C15H18INO [P-1] | r²SCAN+rVV10 | m$_{e}$* at 6° from [01$\bar{1}$] 12 mₑ | m$_{e}$* at 9° from [1$\bar{1}$$\bar{1}$] 23 mₑ | m$_{e}$* at 15° from [111] 38 mₑ
Sr3SeO6 [Cc] | DFT (r2SCAN) | hole effective mass along the b axis 20 mₑ | m$_{h}$* at 13° from [10$\bar{1}$] 27 mₑ | m$_{h}$* at 13° from [101] 31 mₑ
Sr$_{2}$MgNi$_{4}$Sn$_{3}$ [P$\bar{4}$m2] | DFT (r2SCAN) | ε″ (interband, 0.5 eV) 72 | ε″ (interband, 0.75 eV) 36 | ε″ (interband, 1 eV) 25 | ε″ (interband, 1.25 eV) 18 | ε″ (interband, 1.5 eV) 18 | ε″ (interband, 2 eV) 10
LiSmP$_{4}$O$_{12}$ [C2/c] | DFT (r2SCAN) | electron effective mass for density of states calculations 0.54 mₑ | conduction band effective density of states N$_{c}$ at 300 K 9.9e+18 cm^-3 | energy offset of the second conduction band from the first 0.33 eV | hole effective mass m$_{p}$* 31 mₑ | hole density-of-states effective mass 19 mₑ | valence band effective density of states N$_{v}$ at 300 K 2.1e+21 cm^-3